Simulation summary

At the r2SCAN+U level, Pb2BiFeO6 (lead bismuth iron oxide) (C2/m, #12) shows a V_zz at the Fe nucleus of -1.34 ×10²¹ V/m² and an EFG asymmetry (Fe) of 0.58.

At the r²SCAN level, intermetallic MgCrRu2 (P4/mmm, #123) shows a magnitude of C_Q(Cr) of 2.64 MHz, a highest Cr NQR frequency of 1.32 MHz, a V_zz at the Ru nucleus of 0.89 ×10²¹ V/m², an EFG asymmetry (Ru) of 0.00, a magnitude of C_Q(Ru) of 9.85 MHz and a highest Ru NQR frequency of 2.96 MHz.

At the r²SCAN level, lithium strontium germanate (P3121, #152) shows a formation energy of -2.4 eV/atom.

At the r²SCAN level, KSbP2S6 (P21, #4) shows an electron DOS effective mass of 4.5 m_0, an effective conduction band density of states (300 K) of 2.4e+20 cm^-3, an energy separation between the two lowest conduction bands of 0.15 eV, a hole effective mass of 2.1 m_0, a m_dh* of 1.8 m_0 and an effective density of states in the valence band at 300 K of 6.3e+19 cm^-3.

According to HSE, Na2PO2N (Cmc21, #36) has a theoretical E_gap of 5.3 eV.

At the r²SCAN level, Ti4NiGe3 (titanium nickel germanide) (I4/mcm, #140) shows a saturation magnetisation μ_0M_s of 0.32 T and a Fermi-level spin polarization of 1 %.

According to r2SCAN+rVV10, Hg3ZrSe2Cl6 (P21/c, #14) has an in-plane electron effective mass of 1.0 m_0, an electron DOS effective mass of 1.9 m_0, an effective conduction band density of states (300 K) of 6.6e+19 cm^-3, an energy separation between the two lowest conduction bands of 0.00 eV, a hole effective mass of 2.7 m_0 and an intralayer hole effective mass of 5.7 m_0.

According to r²SCAN, Cd2OS (Cm) has a bulk modulus of 64.0 GPa.

At the r²SCAN level, intermetallic TiPtCuAl (F-43m, #216) shows a compression modulus of 180 GPa.

According to r2SCAN+U, LiCeI3 (lithium cerium iodide) (P21/m, #11) has an effective density of states in the valence band at 300 K of 5.4e+19 cm^-3, a splitting between the top valence band and the next same-spin band of 0.08 eV and an energy offset to the valence-band maximum of the other spin channel of 2.75 eV.

At the r2SCAN+rVV10 shifted to the HSE06 gap level, C6H12N10O3 (P-1, #2) shows an index of refraction at 35° to the b-axis for a wavelength of 589 nm of 1.51, an index of refraction at 589 nm along a principal axis tilted 33° from a of 1.71 and a 589 nm refractive index for polarization 34° off the c-axis of 1.83.

At the r2SCAN+U level, Ba2CaCuSb2F14 (C2/c, #15) shows a magnitude of the Cu spin magnetic moment with spin-orbit coupling of 0.78 μ_B and a total spin magnetic moment with spin-orbit coupling of 1.00 μB per formula unit.